DFT results

Within r²SCAN+U+rVV10 shifted to the HSE06 gap, Co5Te4O12Br2 (space group C2/c) is found to have a refractive index at 589 nm (at 59° from a) of 2.07, a refractive index at 589 nm (at 25° from c) of 2.19 and a refractive index at 589 nm (along b) of 2.20.
Sn2Cu2La3 (space group Immm) was studied in r²SCAN, where its shear modulus equals 25.5 GPa, its Young's modulus equals 67.1 GPa, its Poisson ratio equals 0.32, its density equals 6.71 g/cm³, its hydrostatic bulk modulus equals 60.2 GPa and its universal anisotropy index equals 0.95.
SnAgBa2 (space group P21/m) was studied in r²SCAN, where its nearest neighbours (Ag–Sn) equals 2.95 Å and its nearest neighbours (Ba–Ag) equals 3.40 Å.
Within r²SCAN, WCu6SiS8 (space group P63mc) is found to have a bulk modulus of 68 GPa.
PtFe2 (space group Immm) was studied in r²SCAN, where its magnetisation equals 1.88 T and its spin polarisation at Fermi level equals -54 %.
PbPF7 (space group P-1) was studied in r²SCAN+rVV10, where its mean Bader charge (Pb) equals 1.68 e, its mean Bader charge (P) equals 4.00 e and its mean Bader charge (F) equals -0.81 e.
Ag5Pd5Ba2 (space group Pmmm) was studied in r²SCAN, where its energy of formation equals -0.36 eV/atom.
K2MgCuH5 (space group Cmc21) was studied in r²SCAN, where its mean electron mass equals 1.00 m_e.
Within r²SCAN+rVV10, GeSb4Se7 (space group P-3m1) is found to have an electron density of states mass of 0.17 m_e, an effective density of conduction states at 300 K of 1.8e+18 per cm³, a distance to the next conduction band of 0.11 eV, a hole mass of 0.24 m_e, a hole density of states mass of 0.21 m_e and an effective density of valence states at 300 K of 2.5e+18 per cm³.
La2Mg4RhPt (space group Amm2) was studied in r²SCAN, where its interband ε2 (3 eV) equals 10 and its interband ε2 (5 eV) equals 4.9.
Within r²SCAN, InCoY2 (space group P4/mmm) is found to have a permittivity at 633 nm (ε1) of 5.8 and a permittivity at 633 nm (ε2) of 15.
Within r²SCAN, Zn5Ag3 (space group Cmmm) is found to have an interband ε2 (3 eV) of 13 and an interband ε2 (5 eV) of 2.6.
Within r²SCAN+U, Cr2In2F7 (space group Cmmm) is found to have an electrons per atom (filled shells, In 5s) of 1.2, a band centre from the Fermi level (filled shells, In 5s) of -4.33 eV, an electrons per atom (filled shells, In 5p) of 0.7, a band centre from the Fermi level (filled shells, In 5p) of -5.77 eV, an electrons per atom (filled shells, Cr 3d) of 4.3 and a band centre from the Fermi level (filled shells, Cr 3d) of -2.35 eV.
ordered RbI0.6Br0.4 (space group C2/m) was studied in r²SCAN+rVV10, where its energy above hull equals 7 meV/atom, its cohesive energy equals 2.96 eV/atom, its density equals 3.57 g/cm³ and its formation energy with spin-orbit coupling equals -1.803 eV/atom.
Al3Au5 (space group Cm) was studied in r²SCAN, where its electrons per atom (filled shells, Au 5d) equals 9.6, its band centre from the Fermi level (filled shells, Au 5d) equals -5.40 eV, its electrons per atom (filled shells, Al 3p) equals 2.3 and its band centre from the Fermi level (filled shells, Al 3p) equals -4.38 eV.
CeNa2RbCl6 (space group R3) was studied in r²SCAN+U, where its other spins edge below the valence band top equals 2.04 eV and its other spins edge above the conduction band bottom equals 0.84 eV.
Within r²SCAN, RhTiLa (space group P4/nmm) is found to have a mean Bader charge (La) of 1.04 e, a mean Bader charge (Ti) of 1.22 e and a mean Bader charge (Rh) of -2.26 e.
PuBaO4 (space group Pbcm) was studied in r²SCAN, where its electron density of states mass equals 7.1 m_e, its effective density of conduction states at 300 K equals 4.8e+20 per cm³, its distance to the next conduction band of its spin equals 0.00 eV, its distance to the conduction bottom of the other spin equals 0.77 eV, its hole mass equals 11 m_e and its hole density of states mass equals 11 m_e.
Within r²SCAN+U, CuBiCsF6 (space group P1) is found to have a nearest neighbours (Cu–F) of 1.89 Å, a nearest neighbours (Bi–F) of 2.12 Å and a nearest neighbours (Cs–F) of 2.92 Å.
Within r²SCAN, InTi2Zr2 (space group I4/mmm) is found to have an electrons per atom (filled shells, Zr 4d) of 3.2, a band centre from the Fermi level (filled shells, Zr 4d) of -1.42 eV, an electrons per atom (filled shells, Ti 3d) of 2.8, a band centre from the Fermi level (filled shells, Ti 3d) of -1.14 eV, an electrons per atom (filled shells, In 5s) of 1.1 and a band centre from the Fermi level (filled shells, In 5s) of -6.08 eV.
Within r²SCAN+rVV10, Pb6Se5 (space group C2/m) is found to have a bulk modulus of 42 GPa.
Within r²SCAN, BaIn2P4O14 (space group C2/c) is found to have a hydrostatic bulk modulus of 55.0 GPa.
Within r²SCAN+rVV10, SnY8Sb3Te4 (space group R-3m) (remark: metallic, and in good metals electrons carry most of the heat) is found to have a bulk over shear modulus of 1.65, a longitudinal sound speed of 4.40 km/s, a transverse sound speed of 2.55 km/s, a mean sound speed of 2.83 km/s, a Debye temperature of 273 K and a minimum lattice thermal conductivity of 0.55 W/(m K).
SnRh2BaGe (space group I4mm) was studied in HSE06, where its calculated band gap equals 0.00 eV.